Calculated properties

platinum dialuminide (PtAl2) (space group Fm-3m, No. 225), vacancy-assisted Ni migration, Al-site substitutional–vacancy pair, vacancy also on the Al site | optB86b-vdW on r²SCAN geometries (remark: not checked against measurements) | solute-vacancy binding energy (positive if they attract) 0.24 eV
niobium diboride (NbB2) (space group P6/mmm, No. 191), vacancy-assisted Sc migration, Nb-site substitutional–vacancy pair, vacancy also on the Nb site | RPBE on r²SCAN geometries (remark: not checked against measurements) | solute-vacancy binding energy (positive if they attract) 0.02 eV
titanium trialuminide (TiAl3) (space group I4/mmm, No. 139), vacancy-assisted Mn migration, initial configuration Mn on Al site plus V(Al), ground-state pair has Mn shifted to the Ti site | PBEsol on r²SCAN geometries (remark: not checked against measurements; a lower, disordered structure isn't counted; the host rearranges differently round the pair and the lone vacancy) | solute-vacancy binding energy (positive if they attract) 0.24 eV
Al3Ru2 (space group I4/mmm, No. 139), vacancy-assisted Bi migration, initial configuration Bi on Ru site plus V(Ru), ground-state pair has Bi shifted to the Al site | RPBE on r²SCAN geometries (remark: not checked against measurements; the host rearranges differently round the pair and the lone vacancy) | solute-vacancy binding energy (positive if they attract) 0.67 eV
W2C (space group P-31m), Cr migration by the vacancy mechanism, on W's site, paired with a vacancy of W | PBEsol on r²SCAN geometries (remark: not checked against measurements) | solute-vacancy binding energy (positive if they attract) 0.17 eV
Ti3SiC2 (space group P63/mmc), Zr migration by the vacancy mechanism, on Si's site, paired with a vacancy of Si | r²SCAN (remark: not checked against measurements) | solute-vacancy binding energy (positive if they attract) -0.07 eV
molybdenum disilicide (MoSi2) (space group I4/mmm, No. 139), vacancy-assisted Sb migration, Si-site substitutional–vacancy pair, vacancy also on the Si site | r²SCAN (remark: not checked against measurements; may not be converged with the cell's size) | solute-vacancy binding energy (positive if they attract) 1.04 eV
zirconium carbide (ZrC) (space group Fm-3m, No. 225), vacancy-assisted Pd migration, C-site substitutional–vacancy pair, vacancy also on the C site | r²SCAN (remark: not checked against measurements) | solute-vacancy binding energy (positive if they attract) 0.14 eV